Simulation summary

Compound & Symmetry & Case & Method & Result \\
\hline
Ta2O5 & #59 & biaxial ε_∥ = +1%, (001) plane & PBE & longest distance from Ta to its first shell of neighbours 2.247 Å; strain normal to the (001) plane -0.470 % \\
ZrTa2Nb3N6 & #12 & 12 GPa & PBE & longest distance from Ta to its first shell of neighbours 2.176 Å; change in volume -3.783 % \\
Y2TaNbO8 & C2 & +3% uniaxial strain along [010] & r²SCAN & longest distance from Ta to its first shell of neighbours 1.936 Å; mean transverse strain -0.596 % \\
TaMo3S8 & Imm2 & -0.75% biaxial strain in the (010) plane & r2SCAN+D3(BJ) & longest distance from Ta to its first shell of neighbours 2.438 Å; strain normal to the (010) plane 0.240 % \\
YTaO4 & #12 & ε_[100] = -2%, uniaxial & PBE & longest distance from Ta to its first shell of neighbours 2.271 Å; mean transverse strain 0.620 % \\
HfTaSi & Amm2 & -1.5% uniaxial strain along [010] & PBE & longest distance from Ta to its first shell of neighbours 2.984 Å; mean transverse strain 0.562 % \\
Ta3VS10 & #25 & 1 GPa & PBE & longest distance from Ta to its first shell of neighbours 2.655 Å; change in volume -1.188 % \\
TaNbAsP & Imm2 & -0.8% uniaxial strain along [010] & r²SCAN & longest distance from Ta to its first shell of neighbours 2.613 Å; mean transverse strain 0.277 % \\
PdTaNbSe6 & #8 & biaxial ε_∥ = -1.5%, (001) plane & r2SCAN+rVV10 & longest distance from Ta to its first shell of neighbours 2.736 Å; strain normal to the (001) plane 0.500 % \\
Sr2AlTaO6 & #12 & ε_[010] = -1.5%, uniaxial & PBEsol & longest distance from Ta to its first shell of neighbours 1.985 Å; mean transverse strain 0.349 % \\
TaW & #10 & ε_[100] = +0.5%, uniaxial & r²SCAN & longest distance from Ta to its first shell of neighbours 3.334 Å; mean transverse strain -0.183 % \\
ZrTaW2Si8 & #21 & ε_[100] = -2%, uniaxial & PBEsol & longest distance from Ta to its first shell of neighbours 3.234 Å; mean transverse strain 0.473 % \\